| Formula | Space group | System | Method | Result |
|---|---|---|---|---|
| Mg4Ag3Au | Im-3m | neutral Mg-on-Au antisite, 64-atom cell, from the pure elements | MACE-MPA-0 (machine-learned potential) | defect formation energy 1.21 eV |
| PbCdTe₂ | R-3m | - | DFT-PBEsol | density of states within about 0.2 eV of the Fermi level 0.139 states/eV per atom |